{"formula": "amorphous Si3N4 substrate covered with NH2 at 4.3 per nm² and NH at 4.3 per nm²", "case": "etch step (*N)2SiF2 + HCl(g) → (*N)SiClF2 + *NH (HCl breaking the Si-N back bond; once the site has reacted with 1 HF), central Si with r(Si–F) = 1.59, 1.61 Å and r(Si–N) = 1.73, 1.75 Å before reaction, scissile bond 1.73 Å, A_cell = 1.16 nm²", "xc": "HSE06-D3(BJ)//r²SCAN+rVV10", "remark": "one patch of a glass that a learned potential made; one site of one small amorphous model; the surface is metastable, as it has a lower form", "calculated E_gap (thin slab, incl. surface states, before reaction) [eV]": 4.71, "highest occupied level of the slab relative to the vacuum level before reaction [eV]": -5.53, "slab conduction band minimum (CBM) including surface states, relative to vacuum, before reaction [eV]": -0.82, "calculated band gap of the thin slab at the transition state, including surface states [eV]": 4.48}
{"formula": "α-cristobalite SiO2(101) surface with 4.9 single silanols/nm²", "case": "etch step (*O)SnF3 + HF(g) + H2O(g) → *OH + H2O(g) + SnF4(g) (HF breaking the last Sn-O back bond, with H2O as the proton's relay; once the site has reacted with 2 HF; Sn in place of the reacting Si atom; the site also has a dative bond to *OH), A_cell = 1.63 nm²", "xc": "HSE06-D3(BJ)//r²SCAN+rVV10", "calculated E_gap (thin slab, incl. surface states, before reaction) [eV]": 6.84, "highest occupied level of the slab relative to the vacuum level before reaction [eV]": -9.62, "slab conduction band minimum (CBM) including surface states, relative to vacuum, before reaction [eV]": -2.78}
{"formula": "H/Si(100)-(2×1) with H-Si-Si-H dimers", "case": "etch step (*Si)2(*SiH)SiH + HCl(g) → (*Si)2SiHCl + *SiH2 (HCl breaking the Si-Si dimer bond; doped with P; P in place of a subsurface Si, two bonds from the site), A_cell = 1.18 nm²", "xc": "HSE06-D3(BJ)//r²SCAN+rVV10", "remark": "its k-points omit Γ, so the gap may be too wide", "calculated band gap of the thin slab at the transition state, including surface states [eV]": 1.13}
{"formula": "clean anatase TiO2(101) surface", "case": "etch step COF2(g) → COF (on 1 O and 1 Ti) + F (on 1 Ti) (COF2 breaking its C-F bond), A_cell = 1.16 nm²", "xc": "HSE06-D3(BJ)//r²SCAN+rVV10", "calculated E_gap (thin slab, incl. surface states, before reaction) [eV]": 4.04, "highest occupied level of the slab relative to the vacuum level before reaction [eV]": -8.58, "slab conduction band minimum (CBM) including surface states, relative to vacuum, before reaction [eV]": -4.54, "calculated band gap of the thin slab with adsorbed products, including surface states [eV]": 4.04}
{"formula": "H-terminated Ge(110) (one H per surface Ge atom)", "case": "etch step (*Ge)(*GeH)2GeH + H2(g) → (*Ge)(*GeH)GeH2 + *GeH2 (H2 breaking the Ge-Ge chain bond), A_cell = 1.36 nm²", "xc": "r²SCAN+rVV10", "remark": "its k-points omit Γ, so the gap may be too wide", "calculated E_gap (thin slab, incl. surface states, before reaction) [eV]": 2.13, "calculated band gap of the thin slab at the transition state, including surface states [eV]": 1.43, "calculated band gap of the thin slab with adsorbed products, including surface states [eV]": 2.10}
{"formula": "Si0.5Ge0.5(100), with OH on each dimer's Si and H on its Ge, on alternate sides of the row", "case": "etch step (*Ge)(*GeH)(*Si)Si(OH) + HBr(g) → (*Ge)(*GeH)(*Si)SiBr + H2O(g) (HBr replacing OH), at the Si that starts bonded to O at 1.66, Si at 2.36, Ge at 2.40 and Ge at 2.47 Å, whose 1.66 Å bond breaks, 1.22 nm² cell", "xc": "r²SCAN+rVV10", "remark": "its k-points omit Γ, so the gap may be too wide; one random arrangement of the alloy", "calculated E_gap (thin slab, incl. surface states, before reaction) [eV]": 1.49, "calculated band gap of the thin slab at the transition state, including surface states [eV]": 1.45, "calculated Eg (thin slab with surface states, after the step, any gaseous product desorbed) [eV]": 1.51}
{"formula": "monolayer MoS2, with one top S in 16 missing", "case": "etch step F2(g) → F (on 1 S) + F (on 3 Mo) (F2 breaking its F-F bond), A_cell = 1.40 nm²", "xc": "r²SCAN+rVV10", "remark": "its k-points omit Γ, so the gap may be too wide", "calculated E_gap (thin slab, incl. surface states, before reaction) [eV]": 1.22, "calculated band gap of the thin slab with adsorbed products, including surface states [eV]": 1.15}
{"formula": "pristine GaN(10-10)", "case": "etch step (*N)2(*NH)GaCl → the surface without it + GaCl(g) (GaCl leaving; once the site has reacted with 1 HCl), A_cell = 0.99 nm²", "xc": "HSE06-D3(BJ)//r²SCAN+rVV10", "calculated E_gap (thin slab, incl. surface states, before reaction) [eV]": 2.89, "highest occupied level of the slab relative to the vacuum level before reaction [eV]": -6.82, "slab conduction band minimum (CBM) including surface states, relative to vacuum, before reaction [eV]": -3.93, "calculated Eg (thin slab with surface states, after the step, any gaseous product desorbed) [eV]": 1.06, "highest occupied orbital energy ε_HOMO of the slab relative to E_vac (post-step, any volatile product removed) [eV]": -5.80, "lowest unoccupied energy level of the slab relative to vacuum after the reaction step and removal of any gaseous product [eV]": -4.74}
{"formula": "H-covered AlN(000-1)", "case": "reaction InCH3(g) → InCH3* (adsorption of a growth species), H on three top atoms in four, 1.00 nm² cell", "xc": "HSE06-D3(BJ)//r²SCAN+rVV10", "remark": "its k-points omit Γ, so the gap may be too wide", "calculated gap of the thin slab with its surface states (before adsorption) [eV]": 4.11, "highest occupied level of the slab (before adsorption, relative to vacuum) [eV]": -4.78, "lowest unoccupied level of the slab (before adsorption, relative to vacuum) [eV]": -0.67, "calculated gap of the thin slab with its surface states (with the molecule adsorbed) [eV]": 2.60, "highest occupied level of the slab (with the molecule adsorbed, relative to vacuum) [eV]": -4.61, "lowest unoccupied level of the slab (with the molecule adsorbed, relative to vacuum) [eV]": -2.01}
{"formula": "a-Al2O3 with 7.2 F atoms/nm²", "case": "etch step *AlF2 + HF(g) → *AlF2-F + H (on 1 O) (HF splitting its H-F bond), initial bond lengths of the site's one Al: Al–F 1.65 and 1.72 Å, Al–O 1.79 and 1.82 Å, 1.11 nm² surface cell", "xc": "HSE06-D3(BJ)//r²SCAN+rVV10", "remark": "one patch of a glass that a learned potential made; one site of one small amorphous model; the surface is metastable, as it has a lower form", "calculated E_gap (thin slab, incl. surface states, before reaction) [eV]": 5.53, "highest occupied level of the slab relative to the vacuum level before reaction [eV]": -9.28, "slab conduction band minimum (CBM) including surface states, relative to vacuum, before reaction [eV]": -3.74, "calculated band gap of the thin slab at the transition state, including surface states [eV]": 5.52}